Formula, Symmetry, System, Method, Remark, Result, experimental value
TiPt, R-3m, -, DFT (r2SCAN), -, DOS within ~0.2 eV of EF 1.261 states/eV per atom; avg. Fermi velocity vF 3.369 10⁵ m/s, -
Cd₅HgS₃Se₃, "Cm, #8", -, Stillinger-Weber (force field), -, wavenumber of the lowest-lying optical phonon at the Brillouin zone centre (negative if imaginary) 63.83 cm-1, -
Rh₂Au₂CTe, "P4mm, #99", -, SCAN, -, computed Eg 0.00 eV, -
La₃TiAl₂O₉, "P4/mmm, #123", -, MACE-MPA-0 (machine-learned potential), -, single-crystal elastic constant C44 117.1 GPa; Poisson's ratio from the Hill-averaged bulk and shear moduli 0.267; polycrystalline P-wave velocity 7.367 km/s; vt (polycrystal) 4.154 km/s; θD from elastic constants 609.2 K, -
PtRh2Ni3Al6, Pmm2, +1.5% biaxial strain in the (100) plane, DFT (PBEsol), -, DOS within ~0.4 eV of EF 0.423 states/eV per atom; E(ε) − E(0) 3.886 meV atom⁻¹; mean in-plane stress (negative in compression) 3.446 GPa, -
ordered Rb₀.₅Li₀.₅Ta₀.₅Nb₀.₅O₃, "R3m, #160", -, hybrid DFT (HSE06), -, computed minimum direct band gap 3.962 eV, -
SnO₂, "P6₂22, #180", -, RPBE+D3, -, ΔHf -1.18 eV/atom, "SnO2 (rutile, P42/mnm): formation enthalpy -138.8 kcal/mol"
CsCl-type LuAg, -, -, PET-MAD-S 1.6 (machine-learned potential), -, K0 76 GPa, -
MoMnB₂, "I4₁md, #109", -, DFT (PBE), -, net magnetic moment μ 0.45 μB per atom, -
CdHgSeTe, Pmm2, -, PBEsol+D3(BJ), -, ΔHf -0.20 eV/atom, -
ZnAg₃, "Cmmm, #65", -, DFT (r2SCAN), doubtful, DOS within ~0.2 eV of EF 0.269 states/eV per atom, -
Ta₅Ge₃, "I4/mcm, #140", under biaxial strain of +1.5% in the (001) plane, DFT (PBE), -, perpendicular strain ε⊥ along the (001) normal -1.283 %, -
MoRe, "Cmm2, #35", external pressure of 6 GPa, PET-OMAD-S (machine-learned potential), -, mean atomic volume 14.7 A^3/atom, -
ordered InSe₀.₅S₀.₅, "R3m, #160", "+2.25% shear, axes [11̄00] and [0001]", PBE+D3(BJ), -, wavenumber of the lowest-lying optical phonon at the Brillouin zone centre (negative if imaginary) 40.37 cm-1, -
Fe₅Co₃PtNi, "Amm2, #38", -, PET-OMat-S (machine-learned potential), -, mean atomic volume 11.8 A^3/atom, -
Pb₃ZrSn₂O₉, "Pmm2, #25", -, DFT (PBEsol), -, wavenumber of the lowest-lying optical phonon at the Brillouin zone centre (negative if imaginary) -68.72 cm-1; average ε∞ 6.073; mean long-wavelength refractive index 2.464, -